{"compound": "KNi2Te2", "space_group": "I4/mmm", "method": "HSE", "remark": "doubtful: it relaxed to a cell whose proportions differ from the given one's by over 8%", "E_f [eV atom⁻¹]": -0.42}
{"compound": "Au4AgSn", "space_group": "Cmmm", "method": "r²SCAN", "E_f [eV atom⁻¹]": -0.03}
{"compound": "CuNi2Se4", "space_group": "C2/m", "method": "r²SCAN+rVV10", "remark": "doubtful: it includes the strain energy of another functional's geometry", "E_f [eV atom⁻¹]": -0.27}
{"compound": "Sr2HfIrO6", "space_group": "C2/m", "method": "GGA-PBEsol", "E_f [eV atom⁻¹]": -2.57}
{"compound": "CoPt2AgAl4", "space_group": "Pmmm", "method": "MACE-MPA-0 (machine-learned potential)", "E_f [eV atom⁻¹]": -0.61}
{"compound": "zinc germanium phosphide", "space_group": "Aem2", "method": "GGA-PBEsol", "E_f [eV atom⁻¹]": -0.18, "experiment": "ZnGeP2 (I-42d): formation enthalpy -0.251 eV/atom"}
{"compound": "rock-salt GeS", "space_group": "Fm-3m", "method": "r²SCAN+rVV10", "E_f [eV atom⁻¹]": -0.23, "experiment": "GeS (Pnma): formation enthalpy -69 kJ/mol (298 K)"}
{"compound": "LiVTe2", "space_group": "P63/mmc", "method": "GGA-PBEsol", "E_f [eV atom⁻¹]": -0.56}
{"compound": "Cr2TiNbN4", "space_group": "Cm", "method": "GGA-PBEsol", "remark": "doubtful: the cell's symmetry or starting geometry may have kept it from a lower structure", "E_f [eV atom⁻¹]": -1.03}
{"compound": "KGa6", "space_group": "Pm-3m", "method": "r²SCAN", "E_f [eV atom⁻¹]": 0.01}
{"compound": "InGa2Sb3As6", "space_group": "P3m1", "method": "LDA", "remark": "doubtful: it includes the strain energy of another functional's geometry", "E_f [eV atom⁻¹]": 0.05}
{"compound": "Au2Zn2F7", "space_group": "C2/m", "method": "HSE", "remark": "doubtful: it includes the strain energy of another functional's geometry", "E_f [eV atom⁻¹]": -1.56}
{"compound": "Ag4InSnSb2", "space_group": "P-4m2", "method": "rMS-RPBEl", "E_f [eV atom⁻¹]": 0.07}
{"compound": "AgSb2S4", "space_group": "R-3m", "method": "r²SCAN+D3(BJ)", "remark": "doubtful: the reference from which the result counts may be unsound", "E_f [eV atom⁻¹]": -0.27}
{"compound": "CaTl2I4", "space_group": "C2/m", "method": "HSE", "remark": "doubtful: it includes the strain energy of another functional's geometry", "E_f [eV atom⁻¹]": -1.23}
{"compound": "Pb3HgS2Se2", "space_group": "R3m", "method": "mBEEF", "remark": "doubtful: it includes the strain energy of another functional's geometry", "E_f [eV atom⁻¹]": -0.37}